Simulation summary

compound, symmetry, system, measured, theory, remark, result
Mg3Al2N4, C2/c, "Na substituting for Mg (12-fold site), 8.33% Na", -, DFT-HSE06, doubtful, net spin magnetization integrated over the cell 0.982 Bohr magnetons
NbW2O8, Amm2, -, -, DFT-r2SCAN, doubtful: it includes the strain energy of another functional's geometry, excess enthalpy over a mechanical mixture of Cmmm W₃O₈ and Cmmm Nb₃O₈ -91.24 meV atom⁻¹
Ru2RhCoAl4, P4/mmm, -, -, SevenNet-0 (machine-learned potential), -, B0 169 GPa
Ga₄AlPAs₄, #8, "(010) slab, film 4.0 angstroms in thickness", -, HSE06@PBE, -, theoretical direct band gap 2.530 eV
h-WO₃, #191, "(112̄0) slab, film 8.7 angstroms in thickness", WO3 (P21/c): electron affinity 6.4 eV, DFT-PBE, -, electron affinity (EA) 6.15 eV
ordered Hf₀.₅Zr₀.₅Cl₄, #3, -, -, MACE-MPA-0+D3(BJ) (machine-learned potential), -, G_VRH 7.33 GPa; VRH Young's modulus 18.64 GPa; Poisson's ratio (Hill) 0.271
orthorhombic Ca₂Si, -, -, -, DFT-PBEsol, -, theoretical gap between the highest occupied and lowest unoccupied levels 0.146 eV
sodium aluminum silicide NaAlSi, #129, "neutral Na-on-Al antisite, 24-atom supercell, elemental reference states", -, BLYP, -, E_form 1.21 eV
ordered Sn₀.₅Ge₀.₅O₂, #119, "(100) slab, film 3.9 angstroms in thickness", -, HSE06@PBE, -, theoretical electronic band gap 4.04 eV
vanadium tungsten nitride VWN₂, #44, "(100) slab, film 7.1 angstroms in thickness", -, DFT-PBE, -, N(E) within ~0.2 eV of EF 0.549 states/eV per atom
yttrium scandium indium nitride YScInN₃, #38, -, -, B3LYP, doubtful: it includes the strain energy of another functional's geometry, excess enthalpy over a mechanical mixture of Cmcm YSc₂N₃ and Cmcm YIn₂N₃ 20.73 meV atom⁻¹
tungsten molybdenum nitride WMoN, #74, "(110) slab, film 5.9 angstroms in thickness", -, DFT-PBE, doubtful: it includes the strain energy of another functional's geometry, surface energy γ 2.70 J m⁻²